Calculated properties

compound & space group & system & measured & functional & remark & result \\
\hline
AsNa2Rb & Fm-3m & - & - & revPBE0 & - & theoretical E_g 1.70 eV \\
CsNaCdSe2 & I-4m2 & - & - & r²SCAN-L & - & m_e* 0.23 mₑ \\
MoSe3 & P6322 & - & - & r2SCAN meta-GGA & - & wavenumber of the lowest-lying optical phonon at the Brillouin zone centre (negative if imaginary) -99.62 cm-1 \\
WC-type vanadium mononitride & P-6m2 & - & VN (NaCl type, Fm-3m): band gap 0 eV (a metal, no gap) & revTPSS & - & theoretical E_g 0.00 eV \\
HfN6Nb2Ru3 & P312 & - & - & MACE-MPA-0 (machine-learned potential) & - & E_form -0.43 eV per atom \\
lanthanum orthoantimonate (LaSbO4) & C2/c & - & - & PET-OMat-S+D3(BJ) (machine-learned potential) & doubtful; without LO-TO splitting & top zone-centre optical mode 715 cm-1 \\
InGa3BBi5 & R3m & on the lattice of InGa3BSb5 & - & PET-OMat-S (machine-learned potential) & without LO-TO splitting & top zone-centre optical mode 488 cm-1 \\
AuLiPd6Pt4 & I4/mmm & - & - & HSE06 hybrid DFT & - & volume per atom 15.0 Å³/atom \\